Computed values

Calculations on Te2Se [P63mc, #186] with HISS+SOC yield a theoretical minimum direct band gap of 0.577 eV. With GGA-PBEsol, we obtain for the (010) surface of Zn2SeTe [Cm] (4.1 Å film) a theoretical minimum direct band gap of 2.430 eV. Measurements on bulk ZnSe0.5Te0.5 (alloy, F-43m) find a band gap of 2.12 eV. With HSEsol, we obtain for the (100) face of cesium uranate [I4/mmm, #139] (6.6 Å thick) a theoretical minimum direct band gap of 2.620 eV. With HSE06, we obtain for the (100) face of ordered AgTe0.5S0.5 [Cmc21, #36] (6.7 Å thick) a theoretical minimum direct band gap of 1.369 eV. Calculations on FrSeO2F [P21/m, #11] with sX-LDA yield a theoretical minimum direct band gap of 5.086 eV. With HSE06@PBE, we obtain for ordered Sb2S0.5Se0.5Te2 [Cm, #8] a theoretical minimum direct band gap of 0.705 eV. Calculations on the (100) face of HgAg2SI2 [Cmc21, #36] (20.3 Å thick) with LDA yield a theoretical minimum direct band gap of 1.425 eV. With N12-SX, we obtain for the (001) face of cadmium metagermanate [C2/c, #15] (5.3 Å thick) a theoretical minimum direct band gap of 3.148 eV. With r²SCAN+SOC, we obtain for the (11-20) surface of Ga3AlN2P2 [R3m] (3.5 Å film) a theoretical minimum direct band gap of 2.821 eV. With HISS+SOC, we obtain for the (100) face of GaInTe3 [C2, #5] (12.8 Å thick) a theoretical minimum direct band gap of 0.905 eV. With HISS, we obtain for the (010) face of cesium selenide [Fdd2, #43] (4.8 Å thick) a theoretical minimum direct band gap of 2.781 eV. With optB88-vdW, we obtain for the (001) surface of Rb2MoO2S2 [C2/c] (12.7 Å film) a theoretical minimum direct band gap of 2.407 eV. With r²SCAN+D3(BJ)+SOC, we obtain for SrAsH [P21/m] a theoretical minimum direct band gap of 0.962 eV. With HISS+SOC, we obtain for the (010) surface of Mg2Cd3STe4 [Cm] (6.7 Å film) a theoretical minimum direct band gap of 2.847 eV. With GGA-PBEsol, we obtain for the (100) face of ordered Cd0.8Hg0.2Se0.2Te0.8 [Imm2, #44] (4.5 Å thick) a theoretical minimum direct band gap of 1.800 eV. With HSE06, we obtain for the (001) face of ordered Si0.5Sn0.5 [Pnnm, #58] (H-capped slab of thickness 10.6 Å) a theoretical minimum direct band gap of 1.732 eV and a surface energy γ relative to the bulk crystal and gas-phase H2 of 0.265 J/m2.